First-principles data

DFT (r2SCAN) gives LaZrBiO6 [P312, #149] a softest optical mode frequency at q = 0 (negative if unstable) of 79.58 1/cm.
DFT-PBEsol predicts that LaSbO4 [I41/a] has an elastic-constant Debye temperature T$_{D}$ of 299.2 K.
hybrid DFT (HSE06) gives monoclinic YNaO$_{2}$ [C2/m, #12] a computed min. direct gap of 5.942 eV.
WC predicts that cubic SrPdCu$_{4}$ [F$\bar{4}$3m, #216] has a formation energy per atom of -0.09 eV atom⁻¹.